DFT results

Compound, Symmetry, Case, Theory, Remark, Specific surface energy [J m-2]
Sc₂RuZn₂(110) slab, No. 139, 9.1 Å film, BEEF-vdW, doubtful: it includes the strain energy of another functional's geometry, 1.30
WC-type ZrSe(112̄0) slab, -, 15.9 Å film, DFT (PBEsol), -, 1.69
Sc₆RuP₂(101̄0) slab, No. 189, 6.2 Å film, r2SCAN meta-GGA, -, 1.03
SrRu₂O₆(112̄0) slab, No. 162, 10.5 Å film, r2SCAN meta-GGA, -, 0.76
BaCuGe₃(100) slab, No. 107, 9.0 Å film, HSE12s+SOC, doubtful: it includes the strain energy of another functional's geometry, 0.62
CaLaNi₄Ge₂(112̄0) slab, No. 187, 4.1 Å film, r2SCAN meta-GGA, -, 1.37
MgLa₂SnO₆(112̄0) slab, No. 148, 8.5 Å film, optB88-vdW, doubtful: it includes the strain energy of another functional's geometry, 1.35
Rh₃Ni(111) slab, No. 221, 8.6 Å film, HSE06 hybrid DFT, doubtful: it includes the strain energy of another functional's geometry, 1.78
Mg₂La₃Ag(101) slab, No. 123, 11.0 Å film, HSEsol, doubtful: it includes the strain energy of another functional's geometry, 0.98
CsCl-type GdCu(110) slab, -, 9.7 Å film, DFT (PBEsol), -, 1.06
Zr2MoB6, P6/mmm, "(10-10) surface, 9.3 Å film", SevenNet-0 (machine-learned potential), -, 2.53
TiMo₄(0001) slab, No. 166, 9.1 Å film, DFT-LDA, doubtful: it includes the strain energy of another functional's geometry, 3.26
Hf₄NbN₄(001) slab, No. 87, 4.5 Å film, MACE-MPA-0 (machine-learned potential), -, 1.56
SrTlO₂Br(010) slab, No. 11, 6.5 Å film, HSE03, doubtful: it includes the strain energy of another functional's geometry, 0.36
MgPt3, Pm-3m, "(111) surface, 11.3 Å film", PET-OMat-S (machine-learned potential), -, 1.37
InGa₃AsSb₃(010) slab, No. 8, 5.5 Å film, r2SCAN meta-GGA, -, 0.21
Y₂Rh₂Zn(010) slab, No. 71, 8.7 Å film, PET-OMat-S (machine-learned potential), -, 1.33
Nb₂Ti₃C₅(100) slab, No. 12, 4.4 Å film, HSE06 hybrid DFT, doubtful: it includes the strain energy of another functional's geometry, 4.22
MgAu₈Ga₂(100) slab, No. 12, 14.2 Å film, HSE06 hybrid DFT, doubtful: it includes the strain energy of another functional's geometry, 0.79
Ta₄N₅(100) slab, No. 87, 6.8 Å film, HSE06 hybrid DFT, doubtful: it includes the strain energy of another functional's geometry, 2.18
SnTe3, P4/mmm, "(110) surface, 15.7 Å film", MACE-MPA-0 (machine-learned potential), -, 0.17
Ba4Ga, I4/m, "(101) surface, 11.6 Å film", DFT (PBEsol), -, 0.54
NaLiZnSe₂(110) slab, No. 12, 7.6 Å film, r2SCAN+D3(BJ)-ATM, -, 0.66
ScNbC₂(112̄0) slab, No. 194, 8.0 Å film, r2SCAN meta-GGA, -, 2.81
CaScPt₂Ga₂(112̄0) slab, No. 164, 4.4 Å film, DFT (PBEsol), -, 1.40
manganese diantimonide (MnSb₂), No. 205, "(001) slab, 12.9 Å film", DFT (PBEsol), -, 0.32
Ga3AlP3Sb, R3m, "(11-20) surface, 9.9 Å film", r2SCAN+D4, doubtful: it includes the strain energy of another functional's geometry, 0.81
Y₃IrPd₂Al₃(101̄0) slab, No. 189, 18.1 Å film, r2SCAN+SOC, doubtful: it includes the strain energy of another functional's geometry, 1.37
TiVMoCo(110) slab, No. 99, 10.6 Å film, MACE-MPA-0 (machine-learned potential), -, 2.32
NbTe4, P4/mcc, "(100) surface, 13.0 Å film", r2SCAN meta-GGA, -, 0.15
Mg₂CdS₃(010) slab, No. 43, 12.1 Å film, DFT (PBEsol), -, 0.54
WRh(100) slab, No. 51, 8.8 Å film, DFT-LDA, doubtful: it includes the strain energy of another functional's geometry, 2.94